{"formula": "an extra C atom in amorphous Ta4N", "case": "in one cell, at the highest saddle of the easiest endless path, with nearby atoms Ta 2.00, Ta 2.04, Ta 2.08, Ta 2.11 Å away", "xc": "r²SCAN", "remark": "a learned potential made the glass", "net Bader charge of the carbon atom [e]": -1.64, "approximate partial volume of C [Å3]": 8.3, "largest displacement of any host atom (here Ta) [angstrom]": 0.34}
{"formula": "reaction RuCp(CO)2* → Ru(CO)2* + (Cp)* on Ru(0001)", "xc": "harmonic transition-state theory on rev-vdW-DF2", "remark": "this method missed its lab check on barriers; a ligand is bound by another atom than usual; a much lower path may exist; DFT didn't follow the whole path", "log10 of the reverse rate constant in s⁻¹ at 300 °C, per site at unit coverages": 2.0}
{"formula": "alpha-quartz silicon(IV) oxide", "sg": "P3221, no. 154", "case": "sulfur-oxygen pair (S_O–O_i), ground-state configuration in each charge state", "xc": "HSE", "remark": "not checked against measurements", "V_rel (q = -2, E_F = VBM) [Å3]": 60.2, "charge-state -2 relaxation volume, Fermi level pinned to the conduction band edge [Å3]": 26.5, "strain derivative of the defect formation energy, dE_f/dε, for biaxial tension in the (001) plane, q = -2, E_F at the VBM [meV/%]": -237, "strain sensitivity of the defect formation energy under [100] uniaxial tensile stress, signed minimum over orientations (q = -2, Fermi level at VBM) [meV/%]": -145, "strain coefficient of the formation energy (tension positive) for uniaxial loading along [100] with free lateral relaxation, most positive over orientations, charge -2, Fermi level at E_V [meV/%]": -63}
{"formula": "Ga dangling bond back-bonded to three As atoms near the Al2O3/In0.5Ga0.5As(110) interface", "case": "0.8 Å into the In0.5Ga0.5As from interface 2, the lower (110) face of In0.5Ga0.5As against Al2O3, total charge 0, reaction: Ga-H → bare Ga + H in a nearby bond", "xc": "HSE", "remark": "one path at one site in one model; the bonds that change differ from those named; not checked against measurements", "energy barrier from the initial state to the transition state [eV]": 1.54}
{"formula": "cubic molybdenum (Mo)", "sg": "Im-3m, no. 229", "case": "C_i-O_i defect pair, supercell of 108 sites, pair distance 3.81 Å, 1 shared host neighbour, C with 6 and O with 4 neighbouring Mo", "xc": "r²SCAN", "remark": "not checked against measurements; the interaction reaches far, so further shells and periodic images may matter", "E_bind (> 0 attractive, < 0 repulsive) [eV]": 0.318}
{"formula": "hydroxylated monoclinic ZrO2(-111), with 2.3 terminal OH, 2.3 bridging OH and 2.3 H2O per nm²", "case": "reaction O-H* + SiH3(NiPr2) → O-SiH3* + HNiPr2 (first ligand exchange), 1.33 nm² cell", "xc": "transition-state theory on ωB97M-V//r2SCAN+rVV10", "remark": "r2SCAN+rVV10 missed its lab check on barriers; other bonds change too; the products lie above the transition state", "log10 of the rate constant in s⁻¹ from the adsorbed state at 100 °C": 11.7, "log10 of the rate constant in s⁻¹ from the adsorbed state at 200 °C": 12.0}
{"formula": "InN(0001) surface with spectator H adatoms away from the reaction site", "case": "reaction AlCH3(g) + NH2* → NH(AlH(CH3))* (insertion in a surface bond) at a surface In atom, H coverage of 3/4 monolayer, adjacent In-H group, surface supercell of 1.30 nm²", "xc": "r2SCAN+rVV10", "remark": "not checked against measurements; its electronic state is in doubt; the path was followed in a higher electronic state; the surface has already gained unpaired spins; the surface rearranged as it relaxed", "activation barrier from the adsorbed state [eV]": 1.48}
{"formula": "chlorine-covered rutile TiO2(110) with 2.6 on-top and 2.6 bridge-site Cl atoms per nm²", "case": "etch step *TiCl2 + HF(g) → *TiCl2-F + H (on 1 O), where F is shared with Ti (HF splitting its H-F bond), site with one Ti having initial d(Ti–O) = 1.83, 1.84, 1.96, 2.01 Å and d(Ti–Cl) = 2.47, 2.50 Å, cell area 1.15 nm²", "xc": "HSE06-D3(BJ)//r2SCAN+rVV10", "remark": "not checked against measurements; includes the strain of a crowded layer; other bonds change too; sensitive to the slab's thickness; the product isn't quite the equation's", "ΔE_rxn (separated reactants → product) [eV]": -0.75}
{"formula": "Ge(100)-(2×1), with one Br on each dimer atom", "case": "etch step (*Ge)GeBr3 + Cl2(g) → *GeCl + GeBr3Cl(g) (Cl2 breaking the last Ge-Ge back bond; once the site has reacted with 2 Br2), 1.28 nm² cell", "xc": "rev-vdW-DF2//r2SCAN+rVV10", "remark": "not checked against measurements; includes the strain of a crowded layer; may include the relief of strain in an etched pit", "energy of reaction for infinitely separated reactants and products [eV]": -3.16}
{"formula": "hydroxylated (-111) face of monoclinic-phase HfO2 bearing 2.3 terminal and 2.3 bridging OH groups per square nanometer", "case": "surface Hf atom (bonded to 6 O, and to O of the adsorbate; 1.6 Å below the adsorbate-free surface's top heavy atom; one of 2 alike) beside the adsorbed product of the step O-H* + VO(OiPr)3 → O-VO(OiPr)2* + iPrOH, θ = 0.76 nm⁻²", "xc": "HSE06 ΔSCF on r2SCAN+rVV10 geometries", "remark": "its lab check passed, but had no case like this; the product may have lower forms; less sure for a transition metal in a compound", "Hf 4f7/2 core-level shift with respect to the substrate line [eV]": 0.16}
{"formula": "monoclinic gallium sesquioxide", "case": "indium-zinc pair (In_Ga–Zn_Ga), charge state -1, at the Ga site coordinated by 6 O at 1.94–2.07 Å", "xc": "r²SCAN", "remark": "such values missed their lab check", "O 1s binding energy shift relative to defect-free bulk in the initial-state approximation (single atom 1.4 Å from the defect centre) [eV]": -0.73, "O 1s binding energy shift relative to defect-free bulk in the initial-state approximation (single atom 1.5 Å from the defect centre) [eV]": -0.79, "O 1s binding energy shift relative to defect-free bulk in the initial-state approximation (single atom 2.4 Å from the defect centre) [eV]": -0.78, "O 1s binding energy shift relative to defect-free bulk in the initial-state approximation (single atom 2.5 Å from the defect centre) [eV]": -0.46, "O 1s binding energy shift relative to defect-free bulk in the initial-state approximation (single atom 2.6 Å from the defect centre) [eV]": -0.76, "O 1s binding energy shift relative to defect-free bulk in the initial-state approximation (single atom 2.7 Å from the defect centre) [eV]": -0.42}
{"formula": "non-crystalline In2O3", "case": "H atom (neighbours In at 1.88 Å (which has 4 O), In at 1.95 Å (5 O); nearest O at 2.48 and 2.62 Å) at an O vacancy holding one H (charge +1; as H on metal; the missing O was bonded to 3 In; nearest metals In at 2.1 Å, In at 2.2 Å, In at 2.3 Å, In at 3.1 Å and In at 3.2 Å)", "xc": "LAK on r2SCAN geometries", "remark": "such values missed their lab check, which had only other elements; a learned potential made the glass", "electric quadrupole coupling constant C_Q of the ²H nucleus [MHz]": 0.055, "asymmetry parameter of the nuclear quadrupole interaction": 0.19}